Calculated properties

| compound | system | functional | remark | result |
|---|---|---|---|---|
| gaseous HfCl2Br2 | name: dibromodichlorohafnium | binary-encounter-Bethe (BEB) theory on Hartree-Fock orbitals with an ωB97M-V threshold | not checked against measurements; Hartree-Fock's electronic state may differ from DFT's | peak total electron-impact ionization cross section 16.6 Å²; electron energy at the peak of the ionization cross section 68 eV |
| tetragonal ZrO$_2$ (P42/nmc) | on a (101) polar-phase template at -2% epitaxial strain, each phase in its own minimum-energy orientation | LDA | not checked against measurements | mean optical permittivity 5.60 |
| one fluorine atom introduced into the amorphous W$_2$N structure | single supercell, lowest-energy position, d(W) = 2.15, 2.19, 2.37 Å | r2SCAN | a learned potential made the glass | vibrational frequency of F in the fixed host (lowest of three modes) 240 cm⁻¹; vibrational frequency of F in the fixed host (middle of three modes) 335 cm⁻¹; vibrational frequency of F in the fixed host (highest of three modes) 407 cm⁻¹ |
| the 180° domain wall on (21-30) in wurtzite Al0.083Ga0.917N | an IDB* with a kink every 2½ cells, whose step moves those kinks, one random arrangement of 216 sites | r2SCAN on r2SCAN+rVV10 geometries | not checked against measurements | wall energy 370 mJ/m² |